Compound & Space group & Functional & Result \\
\hline
tetragonal Al$_{2}$GaP$_{2}$Sb & No. 119 & r²SCAN+SOC & hole mass (harmonic mean over directions) 0.239 m_e \\
monoclinic ordered Mg$_{0.5}$Hg$_{0.5}$Te$_{0.5}$Se$_{0.5}$ & No. 6 & GLLB-SC & hole mass (harmonic mean over directions) 0.511 m_e \\
trigonal zinc mercury telluride (Zn$_{5}$HgTe$_{6}$) & No. 157 & DFT (PBEsol) & hole mass (harmonic mean over directions) 0.174 m_e; energy of mixing from ZnTe and HgTe in the P63mc structure 3.675 meV/atom \\
MgSn4ZnO6 & Cm & r2SCAN meta-GGA & hole mass (harmonic mean over directions) 0.600 m_e \\